[DFT-PBEsol] Cu solute diffusion along the fcc-Au Σ7 (321)/[-111] symmetric tilt GB (remark: the same calculation in r2SCAN missed its lab check): energy of the substitutional Cu above the most stable state of Cu there = 0.00 eV, energy of the pair of substitutional Cu and a vacancy on Au sites above the most stable state of Cu there = 0.38 eV, energy of the Cu interstitial or interstitialcy above the most stable state of Cu there = 0.16 eV